[DFT-HSE06] a-SiN1.333, C interstitial (remark: this method failed its lab check in oxides; a learned potential made the glass): SD of the (+2/+1) level above E_V over sites = 0.74 eV, SD of the (+1/0) level above E_V over sites = 0.76 eV, SD of the (0/-1) level above E_V over sites = 0.40 eV, SD of the (-1/-2) level above E_V over sites = 0.69 eV, SD of the (+2/0) level above E_V over sites = 0.62 eV, SD of the (0/-2) level above E_V over sites = 0.51 eV
[DFT-HSE06] amorphous AlN, Co on Al's site (remark: this method failed its lab check in oxides; a learned potential made the glass): SD of the (0/-1) level above E_V over sites = 0.35 eV
[DFT-HSE06] a-HfO2, Ti substituting for Hf (remark: this method failed its lab check; a learned potential made the glass): SD of the (+1/0) level above E_V over sites = 0.22 eV
[DFT-HSE06] amorphous WO3, Cr on W's site (remark: this method failed its lab check; a learned potential made the glass): SD of the (-2/-3) level above E_V over sites = 0.88 eV
[DFT-HSE06] a-SiO2, Cu substituting for Si (remark: this method failed its lab check; a learned potential made the glass; HSE06 spreads holes too much in silica): SD of the (-1/-2) level above E_V over sites = 0.17 eV
[DFT-HSE06] a-Si2N2O, N-site vacancy (remark: this method failed its lab check in oxides; a learned potential made the glass): SD of the (+1/0) level above E_V over sites = 0.47 eV